We ran PBEsol on K3SbO4 (No. 218) and found that its calculated minimum direct band gap is 2.730 eV.
We ran PET-OMat-S (machine-learned potential) on LaLu3As4 (No. 65) and found that its E_f is -1.45 eV per atom.
When ordered BiSI0.5Cl0.5 (No. 156) is calculated with HSE06+D3, the calculated band gap is 1.55 eV.
We ran HSE06+D3 on rhombohedral sulphur (No. 148) (+2.25% (0001) biaxial strain) and found that its out-of-plane strain ε_⊥ for the (0001) orientation is -1.312 %.
We ran optPBE-vdW on Al5NPAs3 (No. 160) and found that its E_f is -0.54 eV per atom.
When Pb3O4 (Pbam) (at 3 GPa) is calculated with HISS, the calculated band gap is 2.25 eV. As measured, Pb3O4 (red lead, P42/mbc) at ambient pressure has a band gap of 2.25 eV.
We ran PBEsol on CaPdGa2Ge (No. 107) and found that its electronic density of states near the Fermi level (within about 0.2 eV) is 0.332 states/eV per atom.
We ran HISS on Mn6Te5S (No. 146) and found that its calculated band gap is 1.98 eV.
When Sc2Ga3 (Immm) (+1% biaxial strain in the (100) plane) is calculated with PET-OMAD-S (machine-learned potential), the energy relative to the unstrained structure is 1.596 meV/atom and the average of the two in-plane principal stresses (tension taken as positive) is 1.351 GPa.
We ran r²SCAN+D3(BJ) on C3H7AsO2 (No. 2) and found that its E_f is -0.34 eV per atom.
We ran PET-OMat-S (machine-learned potential) on Pd2Ga (No. 12) (remark: without LO-TO splitting) and found that its maximum zone-center phonon frequency (no LO-TO splitting) is 210 cm^-1.
We ran HSE06 on Ba4GeTeIBr (Imma) (Imma order with 50% unlike pairs) and found that its calculated band gap is 0.46 eV.
When Pb2TiBiSe6 (No. 148) is calculated with r²SCAN, the E_f is -0.62 eV per atom.
We ran PBEsol on RhSn2 (Fm-3m) and found that its lowest Γ-point phonon frequency excluding acoustic modes (imaginary reported as negative) is 143.4 cm^-1.
When Be8CoIrAl2 (P-4m2) (+0.5% uniaxial strain along [100]) is calculated with LAK, the directionally averaged hole effective mass (harmonic mean) is 0.299 m0.
When Zr4MoGa3 (I4/mcm) is calculated with HSE06, the average volume per atom is 18.7 A^3/atom.
We ran HSE06 on LiCd2GaS4 (No. 82) and found that its average volume per atom is 22.6 A^3/atom.
When IrGeTe4 (No. 10) (lattice parameters set to IrSnTe4 values) is calculated with r²SCAN+rVV10, the avg. NN distance r_NN is 2.711 Å and the average distance from the Ge site to its 6 nearest neighbors is 2.889 Å.
When InBi (P4/nmm) (+2.4% biaxial strain in the (110) plane) is calculated with r²SCAN, the average of the two in-plane principal stresses (tension taken as positive) is 0.927 GPa.
When V3Ag (No. 221) is calculated with LDA, the E_f is 0.34 eV per atom.
When PtAgCuAl (No. 47) (-1.6% (001) biaxial strain) is calculated with PET-MAD-S 1.6 (machine-learned potential), the energy relative to the unstrained structure is 5.786 meV/atom and the average of the two in-plane principal stresses (tension taken as positive) is -4.100 GPa.
We ran PET-MAD-S 1.6 (machine-learned potential) on HfMoCN (No. 160) and found that its lowest Γ-point phonon frequency excluding acoustic modes (imaginary reported as negative) is 126.5 cm^-1.
We ran TPSS on V5Ta3 (P4/mmm) and found that its electronic density of states near the Fermi level (within about 0.2 eV) is 1.609 states/eV per atom.
We ran PBEsol on SrMoAsO2 (P4/mmm) and found that its electronic density of states near the Fermi level (within about 0.2 eV) is 0.355 states/eV per atom.